Crystal & Symmetry & Case & Functional & Plasma energy of the free electrons [eV] \\
\hline
Sc6Co2In & Immm & - & r2SCAN, from the optical spectrum & 1.55 \\
Ca3Pd2Ga2 & Pbcm & - & r2SCAN, from the optical spectrum & 2.29 \\
Ga2Pd5Ge & #55 & - & r2SCAN, from the optical spectrum & 4.37 \\
SnInNi3Se2 & #166 & wavelength: 633, thickness: 10 & PBEsol, from the optical spectrum & 3.67 \\
HgHf2 & #139 & - & r2SCAN, from the optical spectrum & 4.02 \\
Nb8Fe & Fmmm & - & r2SCAN+rVV10, from the optical spectrum & 4.13 \\
Zn2AgNd & #62 & - & r2SCAN, from the optical spectrum & 3.06 \\
cubic NbSrO3 & - & - & r2SCAN, from the optical spectrum & 4.81 \\
BiPt2Te3 & P-3m1 & wavelength: 633, thickness: 10 & r2SCAN+rVV10, from the optical spectrum & 4.61 \\
InBi2Te4 & #166 & - & r2SCAN+rVV10, from the optical spectrum & 2.59 \\
Zn7Mo & #225 & - & r2SCAN, from the optical spectrum & 4.39 \\
RuZr6O & #148 & - & r2SCAN, from the optical spectrum & 2.74 \\